First-principles data

| Compound | Theory | Volume [Å³ per atom] |
|---|---|---|
| cubic elpasolite Rb2NaHoF6 | r2SCAN+rVV10 | 16.7 |